Relaxed structures from a DFT study of the gas-phase ligand exchange BBr3 + TiCl4 → BBr2Cl + TiBrCl3

They can include metastable forms and fragments. Learned potentials proposed many of the starting structures.

An intermediate (1 B, 3 Br, 4 Cl and 1 Ti atoms, singlet), relaxed in ωB97X-D3(BJ):
9
pbc="F F F"
Br -1.491 0.739 -1.121
B 0.23 -0.244 -1.598
Br 0.086 -1.945 -0.483
Br 0.516 -0.523 -3.484
Ti -0.159 0.184 1.167
Cl 1.434 -0.58 2.415
Cl 1.549 0.736 -0.721
Cl -0.234 2.269 1.739
Cl -1.931 -0.637 2.087
